1. an adlayer of atomic Br on Mo(321), 1.11 nm² cell: rev-vdW-DF2 work function for an areal density of 0.9 adsorbates per nm² 4.59 eV, average QTAIM (Bader) charge per adsorbate at 0.9 nm⁻² -0.52 e, work function for an areal density of 2.7 adsorbates per nm² 4.77 eV, average QTAIM (Bader) charge per adsorbate at 2.7 nm⁻² -0.51 e, work function for an areal density of 4.5 adsorbates per nm² 4.67 eV, average QTAIM (Bader) charge per adsorbate at 4.5 nm⁻² -0.51 e
2. amorphous InGaZnO₄, hydroxyl's O at an O vacancy holding two H (charge +2): HSE06 ΔSCF on r2SCAN geometries (remark: a learned potential made the glass; without the cell's charged background, about 0.2 eV higher per unit of positive charge; some sites aren't minima in HSE06; some sites include a lasting rearrangement of the glass) mean shift in O 1s core-electron binding energy (ΔCEBE) across 15 sites, measured from the oxygen average in the defect-free film 1.44 eV, minimum ΔEB(O 1s) over 15 sites, referenced to the mean for O in the defect-free film 0.46 eV, highest O 1s core-level shift among 15 sites, relative to the mean O 1s binding energy of the defect-free film 2.01 eV, site-averaged oxygen 1s core-electron binding energy shift (ΔCEBE) for the 4 sites bonded to 1 indium and 1 gallium atoms, relative to the oxygen mean in the defect-free film 1.29 eV, mean O 1s binding energy of the 3 sites bound to 1 In, 1 Ga and 1 Zn minus that of all O atoms in the defect-free film 1.63 eV
3. vacancy left by removing one Ru atom from the hcp Ru(112̄1) surface, larger simulation cell, 140 sites, ideal bulk termination: RPBE (remark: not checked against measurements; this ideal face wouldn't be stable in equilibrium) ΔEf (bulk reference) 0.12 eV
4. hydroxylated monoclinic HfO2(-111), with 2.3 terminal OH and 2.3 bridging OH per nm², Br atom (in Br2Hf; bonded to Hf, and to Hf of the surface; accepting an H bond from O) of the adsorbed product of the step O-H* + O-HfBr3* → (O)2HfBr2* + HBr (earlier: HfBr4 binds at O-H and loses Br as HBr), coverage 0.76 per nm²: PBEsol ΔSCF on r2SCAN+rVV10 geometries (remark: not checked against measurements; the product may have lower forms) Br 3d5/2 core-electron binding energy shift (ΔCEBE) relative to Br bound to Hf in an isolated HfBr₄ molecule -2.40 eV
5. low quartz (silica), complex of the Cu interstitial and a N-on-O substitution, charge +1, spin 1/2, about C1 symmetry, nucleus: Si with 3 O at 1.60 to 1.64 Å and 1 N at 1.68 Å, 2.77 Å from the atom with the most spin, mean of 2 alike: HSE Voronoi spin population of the atom 0.003 electrons, s contribution to the site's PAW-sphere spin magnetisation -0.001 electrons, Np↑ − Np↓ in the atom's PAW sphere -0.001 electrons, d-orbital spin population in the atom's PAW sphere 0.002 electrons
6. bare Si(100), with buckled dimers (p(2×2)), one impact of a neutral 5 eV F atom, incident along the normal, on a line that passes 1.79 Å from Si at the top and 0.84 Å from Si 1.4 Å below the top, slab at 0 K, depths below the host's highest atom, negative above it: r2SCAN molecular dynamics (remark: the total energy wasn't well conserved; one trajectory, not a mean) kinetic energy of the substrate at t = 1.2 fs 0.00 eV, kinetic energy of the substrate at t = 9.1 fs 0.01 eV, kinetic energy of the substrate at t = 16.6 fs 0.06 eV, kinetic energy of the substrate at t = 23.6 fs 0.17 eV, kinetic energy of the substrate at t = 30.6 fs 0.13 eV, kinetic energy of the substrate at t = 32.9 fs 0.34 eV
7. copper (Cu) (Fm3̄m, No. 225), tensile axis ∥ [111], all other σij = 0: r²SCAN (remark: past the first instability in r2SCAN) transverse strain perpendicular to the loading direction and to [11̄0] at 22.5% tensile strain -3.0 %, transverse strain perpendicular to the loading direction and to [11̄0] at 25% tensile strain -3.2 %, transverse strain perpendicular to the loading direction and to [11̄0] at 27.5% tensile strain -3.3 %
8. β-Si3N4(10-10) with 4.5 NH2 and 4.5 NH per nm², etch step (*N)3Si(NH2) + HF(g) + NH3(g) → (*N)3SiF + NH3(g) + NH3(g) (HF replacing NH2, with NH3 as the proton's relay), 1.32 nm² cell: transition-state theory on RPBE//r2SCAN+rVV10 (remark: r2SCAN+rVV10 missed its lab check on barriers) log10 of the rate constant of crossing the barrier in s⁻¹ (from an intermediate, 25 °C) 1.0, log10 of the rate constant of crossing the barrier in s⁻¹ (from an intermediate, 250 °C) 6.7, log10 of the rate constant of crossing the barrier in s⁻¹ (from an intermediate, 600 °C) 9.8
9. SiCl₂I(ads) → SiClI(ads) + Cl(ads) on NiSi(111) with mixed Ni/Si termination: harmonic transition-state theory on optB88-vdW//rev-vdW-DF2 (remark: the same calculation in rev-vdW-DF2 missed its lab check on barriers) log10(kf/s⁻¹) at 200 °C 10.5, log10(kf/s⁻¹) at 300 °C 10.9, log10(kf/s⁻¹) at 400 °C 11.1
10. HfF₄(100) plus one HfF₄ unit, reaction Hf* + F* + HCOOH(g) → Hf(HCOO)* + HF(g) at the added Hf atom (originally bonded to 6 F), periodic surface cell, 1.52 nm² in area: ωB97M-V//r2SCAN+rVV10 (remark: not checked against measurements) reaction energy of the ligand's uptake -0.59 eV
11. a-In–Ga–Zn–O with cation ratio In:Ga:Zn = 1:1:4, In atom (bonded to 6 O; 3.92 Å from the defect) at an O vacancy holding one H (charge -1; as H on metal; the missing O was bonded to 1 In and 3 Zn; nearest metals Zn at 1.6 Å, Zn at 1.8 Å, In at 2.0 Å, Zn at 2.1 Å and Zn at 3.5 Å): r²SCAN (remark: such values missed their lab check, which had only other elements; a learned potential made the glass; it may ionize in a larger cell; metals trap two of the electrons, and in HSE06 such forms are almost never as stable as charge +1) ¹¹⁵In NMR quadrupolar coupling parameter C_Q 90 MHz, electric-field-gradient (EFG) asymmetry η 0.15